Simulation summary

Q: What does r²SCAN give for the (110) surface of L12-ordered AgCu<sub>3</sub> (terminated by half a layer of Cu, with CuAg beneath)?
A: The work function Φ is 4.45 eV.